Simulation summary

- orthorhombic TiRhAl4 in Cmmm: PBEsol density of states N(E) averaged over approximately EF ± 0.2 eV 0.712 states/eV per atom
- orthorhombic Ag2SiS3 in Cmc21: MN15 calculated bandgap 4.05 eV